amorphous multicomponent oxide with In, Ga and Zn cations in a mole ratio of 10:1:1, O atom (bonded to 3 In and 1 Zn; 3.50 Å from the defect) at interstitial H (charge -1; as a hydroxyl; nearest metals In at 2.6 Å, In at 2.6 Å, In at 2.8 Å, In at 2.9 Å and Zn at 2.9 Å) / r2SCAN (remark: not checked against measurements; a learned potential made the glass; metals trap two of the electrons, and in HSE06 such forms are almost never as stable as charge +1; includes a lasting rearrangement of the glass; without the cell's charged background, about 0.2 eV higher per unit of positive charge; with the core hole its sign may differ) / O 1s XPS binding energy shift (initial-state approximation) referenced to the mean of all O sites in the defect-free film: -0.44 eV / change in the atom's initial-state O 1s binding energy on introducing the defect: 0.02 eV
amorphous Ga-Zn-O with Ga:Zn = 2:1, O atom (bonded to 3 Ga; 3.95 Å from the defect) at interstitial H (charge +1; as a hydroxyl; nearest metals Ga at 2.2 Å, Ga at 2.4 Å, Ga at 2.6 Å, Ga at 3.1 Å and Zn at 3.3 Å) / r2SCAN (remark: not checked against measurements; a learned potential made the glass; without the cell's charged background, about 0.2 eV higher per unit of positive charge; with the core hole its sign may differ) / O 1s XPS binding energy shift (initial-state approximation) referenced to the mean of all O sites in the defect-free film: 0.04 eV / change in the atom's initial-state O 1s binding energy on introducing the defect: 0.05 eV
amorphous In-Zn-O with In:Zn = 1:1, O atom (bonded to 2 In and 2 Zn; 3.96 Å from the defect) at interstitial H (charge +1; as a hydroxyl; nearest metals Zn at 2.3 Å, Zn at 2.3 Å, Zn at 2.6 Å, Zn at 2.9 Å and In at 3.0 Å) / r2SCAN (remark: not checked against measurements; a learned potential made the glass; without the cell's charged background, about 0.2 eV higher per unit of positive charge; with the core hole its sign may differ) / O 1s XPS binding energy shift (initial-state approximation) referenced to the mean of all O sites in the defect-free film: 0.06 eV / change in the atom's initial-state O 1s binding energy on introducing the defect: 0.01 eV
amorphous In-Ga oxide (In:Ga = 1:5), O atom (bonded to 3 Ga; 3.56 Å from the defect) at an O vacancy holding two H (charge +2; as one H on metal and a hydroxyl; the missing O was bonded to 3 Ga; nearest metals Ga at 1.9 Å, Ga at 1.9 Å, Ga at 3.1 Å, Ga at 3.8 Å and Ga at 3.9 Å) / r2SCAN (remark: not checked against measurements; a learned potential made the glass; without the cell's charged background, about 0.2 eV higher per unit of positive charge; with the core hole its sign may differ) / O 1s XPS binding energy shift (initial-state approximation) referenced to the mean of all O sites in the defect-free film: 0.94 eV / change in the atom's initial-state O 1s binding energy on introducing the defect: 0.26 eV
amorphous In-Ga-O with In:Ga = 2:1, O atom (bonded to 2 In and 1 Ga; to 3 In and 1 Ga without the defect; 2.89 Å from the defect) at an O vacancy (charge +2; the missing O was bonded to 2 In and 1 Ga; nearest metals In at 2.0 Å, In at 2.1 Å, Ga at 2.4 Å, In at 2.9 Å and Ga at 3.4 Å) / r2SCAN (remark: not checked against measurements; a learned potential made the glass; includes a lasting rearrangement of the glass; without the cell's charged background, about 0.2 eV higher per unit of positive charge; with the core hole its sign may differ) / O 1s XPS binding energy shift (initial-state approximation) referenced to the mean of all O sites in the defect-free film: 0.41 eV / change in the atom's initial-state O 1s binding energy on introducing the defect: 0.26 eV
amorphous In-Ga-Zn oxide (In:Ga:Zn = 3:1:1), O atom (bonded to 2 In and 1 Ga; 2.93 Å from the defect) at interstitial H (charge -1; as H on metal; nearest metals Zn at 1.6 Å, Ga at 1.8 Å, In at 3.1 Å, In at 3.3 Å and In at 3.3 Å) / r2SCAN (remark: not checked against measurements; a learned potential made the glass; usually not the lowest form at this charge; without the cell's charged background, about 0.2 eV higher per unit of positive charge; with the core hole its sign may differ) / O 1s XPS binding energy shift (initial-state approximation) referenced to the mean of all O sites in the defect-free film: 0.14 eV / change in the atom's initial-state O 1s binding energy on introducing the defect: -0.08 eV
amorphous In-Ga-O with In:Ga = 1:2, O atom (bonded to 3 Ga; 2.99 Å from the defect) at interstitial H (charge +1; as a hydroxyl; nearest metals Ga at 2.3 Å, In at 2.7 Å, Ga at 3.1 Å, In at 3.3 Å and Ga at 3.3 Å) / r2SCAN (remark: not checked against measurements; a learned potential made the glass; without the cell's charged background, about 0.2 eV higher per unit of positive charge; with the core hole its sign may differ) / O 1s XPS binding energy shift (initial-state approximation) referenced to the mean of all O sites in the defect-free film: -0.12 eV / change in the atom's initial-state O 1s binding energy on introducing the defect: 0.14 eV
amorphous In-Ga-O with In:Ga = 3:1, O atom (bonded to 1 In and 2 Ga; to 2 In and 2 Ga without the defect; 3.28 Å from the defect) at an O vacancy (charge +2; the missing O was bonded to 2 In and 1 Ga; nearest metals Ga at 2.0 Å, In at 2.5 Å, In at 3.0 Å, In at 3.2 Å and Ga at 3.4 Å) / r2SCAN (remark: not checked against measurements; a learned potential made the glass; includes a lasting rearrangement of the glass; without the cell's charged background, about 0.2 eV higher per unit of positive charge; with the core hole its sign may differ) / O 1s XPS binding energy shift (initial-state approximation) referenced to the mean of all O sites in the defect-free film: -0.32 eV / change in the atom's initial-state O 1s binding energy on introducing the defect: -0.48 eV
InGaZnO4 in a low-density amorphous state at 5.53 g/cm³, O atom (bonded to 1 In and 2 Ga; 2.85 Å from the defect) at an O vacancy (charge 0; the missing O was bonded to 2 In and 2 Ga; nearest metals Ga at 1.8 Å, In at 1.9 Å, Ga at 2.4 Å, In at 2.6 Å and Ga at 3.4 Å) / r2SCAN (remark: not checked against measurements; a learned potential made the glass; with the core hole its sign may differ) / O 1s XPS binding energy shift (initial-state approximation) referenced to the mean of all O sites in the defect-free film: 0.34 eV / change in the atom's initial-state O 1s binding energy on introducing the defect: 0.18 eV
amorphous In-Ga-O with In:Ga = 1:1, O atom (bonded to 1 In and 2 Ga; 2.92 Å from the defect) at interstitial H (charge +1; as a hydroxyl; nearest metals In at 2.5 Å, In at 2.6 Å, In at 2.7 Å, Ga at 2.8 Å and Ga at 2.8 Å) / r2SCAN (remark: not checked against measurements; a learned potential made the glass; includes a lasting rearrangement of the glass; without the cell's charged background, about 0.2 eV higher per unit of positive charge; with the core hole its sign may differ) / O 1s XPS binding energy shift (initial-state approximation) referenced to the mean of all O sites in the defect-free film: 0.05 eV / change in the atom's initial-state O 1s binding energy on introducing the defect: 0.03 eV
amorphous-phase Ga2O3, O atom (bonded to 2 Ga; 3.98 Å from the defect) at an O vacancy with one H 3.0 Å away (charge -1; as H on metal; the missing O was bonded to 3 Ga; the metals nearest to the vacant site are Ga at 1.5 Å, Ga at 1.8 Å, Ga at 2.3 Å, Ga at 3.2 Å and Ga at 3.5 Å) / r2SCAN (remark: not checked against measurements; a learned potential made the glass; metals trap two of the electrons; without the cell's charged background, about 0.2 eV higher per unit of positive charge; with the core hole its sign may differ) / O 1s XPS binding energy shift (initial-state approximation) referenced to the mean of all O sites in the defect-free film: -1.08 eV / change in the atom's initial-state O 1s binding energy on introducing the defect: 0.01 eV
amorphous multicomponent oxide with In, Ga and Zn cations in a mole ratio of 5:1:6, O atom (bonded to 4 In; 2.67 Å from the defect) at an O vacancy holding one H (charge -1; as H on metal; the missing O was bonded to 2 In and 2 Zn; nearest metals Zn at 2.0 Å, In at 2.0 Å, Zn at 2.2 Å, In at 2.4 Å and Zn at 3.1 Å) / r2SCAN (remark: not checked against measurements; a learned potential made the glass; it may ionize in a larger cell; metals trap two of the electrons, and in HSE06 such forms are almost never as stable as charge +1; without the cell's charged background, about 0.2 eV higher per unit of positive charge; with the core hole its sign may differ) / O 1s XPS binding energy shift (initial-state approximation) referenced to the mean of all O sites in the defect-free film: -0.34 eV / change in the atom's initial-state O 1s binding energy on introducing the defect: -0.13 eV
amorphous Ga-Zn-O with Ga:Zn = 1:2, O atom (of a hydroxyl; neighbours Ga at 1.89 Å (which has 4 O), Zn at 2.03 Å (4 O); H at 0.999 Å; 1.0 Å from the defect) at interstitial H (charge +1; as a hydroxyl; nearest metals Ga at 2.4 Å, Zn at 2.4 Å, Zn at 2.5 Å, Zn at 2.9 Å and Zn at 3.0 Å) / r2SCAN (remark: not checked against measurements; a learned potential made the glass; includes a lasting rearrangement of the glass; without the cell's charged background, about 0.2 eV higher per unit of positive charge; with the core hole its sign may differ) / O 1s XPS binding energy shift (initial-state approximation) referenced to the mean of all O sites in the defect-free film: 0.63 eV / change in the atom's initial-state O 1s binding energy on introducing the defect: 0.47 eV
amorphous Ga-Zn-O with Ga:Zn = 5:1, O atom (bonded to 2 Ga and 1 Zn; 2.53 Å from the defect) at an O vacancy holding two H (charge 0; as two H on metals; the missing O was bonded to 2 Ga and 1 Zn; nearest metals Ga at 1.7 Å, Ga at 1.9 Å, Zn at 2.0 Å, Ga at 3.0 Å and Ga at 3.2 Å) / r2SCAN (remark: not checked against measurements; a learned potential made the glass; with the core hole its sign may differ) / O 1s XPS binding energy shift (initial-state approximation) referenced to the mean of all O sites in the defect-free film: 0.16 eV / change in the atom's initial-state O 1s binding energy on introducing the defect: 0.16 eV
amorphous-phase In2O3, O atom (bonded to 4 In; 3.50 Å from the defect) (the lower in shift of 2 such) at an O vacancy (charge +2; the missing O was bonded to 3 In; nearest metals In at 2.2 Å, In at 2.3 Å, In at 2.4 Å, In at 3.1 Å and In at 3.2 Å) / r2SCAN (remark: not checked against measurements; a learned potential made the glass; without the cell's charged background, about 0.2 eV higher per unit of positive charge; with the core hole its sign may differ) / O 1s XPS binding energy shift (initial-state approximation) referenced to the mean of all O sites in the defect-free film: 0.10 eV / change in the atom's initial-state O 1s binding energy on introducing the defect: -0.03 eV
amorphous In-Zn oxide (In:Zn = 5:1), O atom (bonded to 2 In and 2 Zn; 3.99 Å from the defect) at an O vacancy (charge +2; the missing O was bonded to 3 In and 1 Zn; nearest metals Zn at 2.1 Å, In at 2.4 Å, In at 2.5 Å, In at 2.6 Å and In at 3.1 Å) / r2SCAN (remark: not checked against measurements; a learned potential made the glass; without the cell's charged background, about 0.2 eV higher per unit of positive charge; with the core hole its sign may differ) / O 1s XPS binding energy shift (initial-state approximation) referenced to the mean of all O sites in the defect-free film: -0.33 eV / change in the atom's initial-state O 1s binding energy on introducing the defect: -0.03 eV